MgPtSn (F-43m) was studied in r2SCAN, where its relative total energy ΔE of the PbFCl-type polymorph equals 171 meV/atom. half-Heusler BiNiSc was studied in r2SCAN, where its relative total energy ΔE of the PbFCl-type polymorph equals 182 meV/atom. half-Heusler PdSbSc was studied in r2SCAN, where its relative total energy ΔE of the PbFCl-type polymorph equals 137 meV/atom.